r2SCAN molecular dynamics run on Si(100)-(2×1), with one Cl on each dimer atom, after 6.8 exchanges per nm² of Cl for F, one impact of a neutral 25 eV Ar atom, incident along the normal, on a line that passes 1.31 Å from Si 2.5 Å below the top and 0.63 Å from Si 3.8 Å below the top, slab at 0 K, depths below the host's highest atom, negative above it (remark: one trajectory, not a mean) finished: ΔE_pot at 1.2 fs = -0.01 eV, ΔE_pot at 7.1 fs = 0.07 eV, ΔE_pot at 13 fs = 0.48 eV, ΔE_pot at 19 fs = 1.23 eV, ΔE_pot at 25 fs = 1.33 eV, ΔE_pot at 31.2 fs = 1.06 eV